PBEsol run on Rb2BaSn2Se4 (0 1 0) (C2/m), 8.5 Å film finished: calculated bandgap energy = 1.29 eV
HSE06 run on ZrTi3Nb3 (0 0 1) (P21/m), 14.6 Å film finished: calculated bandgap energy = 0.00 eV
PBEsol+DMFT run on Ni2CuAl4 (I4/mmm) finished: calculated bandgap energy = 0.00 eV
vdW-DF2 run on K2TaBr4I2 (I4/mmm) finished: calculated bandgap energy = 0.00 eV
HISS run on Au5Sn (R32) finished: calculated bandgap energy = 0.00 eV [experiment: band gap 0 eV (a metal, no gap)]
DD-r2SCANH run on NaHCl2 (C2/m) finished: calculated bandgap energy = 9.02 eV
r2SCAN run on CaAuBi2 (I4/mmm), (100) surface, 11.7 Å film finished: calculated bandgap energy = 0.00 eV
HSE06 run on Nb5WMo4 (P4/mmm) finished: calculated bandgap energy = 0.00 eV
WC run on Ta2WMn (P4/mmm) finished: calculated bandgap energy = 0.00 eV
HSE06 run on V2Sn (1 1 0) (I4/mmm), 9.1 Å film finished: calculated bandgap energy = 0.00 eV
HISS run on Y2Hf2Ir3 (10-11) (R-3m), 3.9 Å film finished: calculated bandgap energy = 0.00 eV
LDA run on Y2OS2 (0 0 1) (P21/c), 6.7 Å film finished: calculated bandgap energy = 2.33 eV